Nb3C [Pmmn, no. 59] by r2SCAN → heat of formation -0.36 eV per atom
LaAgBi2 [P4/nmm, no. 129] by r2SCAN+rVV10 → heat of formation -0.70 eV per atom
Lu6WO12 [R-3, no. 148] by r2SCAN → density ρ 9.76 g/cm³, E_hull (compound itself excluded from the hull) -10 meV/atom, crystal binding energy relative to isolated atoms 7.18 eV per atom
CaLaMnFeO6 [Pc] by r2SCAN+U → cell volume per atom 11.3 Å3/atom
ZrCu2Al5 [I4/mmm, no. 139], temperature: 1600 by PET-MAD, by classical dynamics at 300 K → linear thermal expansion coefficient at 300 K from molecular dynamics with a universal interatomic potential 16.4 ×10⁻⁶ K⁻¹
Cu2CdSn3S8 [P4332] by HSE06 → calculated Eg 1.63 eV
Mg2GaSbN4 [Pmn21], interstitial Li by a hydrogen-like model (on r2SCAN's band mass) (remark: a hydrogen-like estimate) → donor transition level below the conduction band minimum 0.03 eV, deepest defect level measured from the nearest band edge 0.03 eV
PbTi7O16(10-1) slab [P1, no. 1] by r2SCAN (remark: may be polar) → surface energy 1.06 J/m²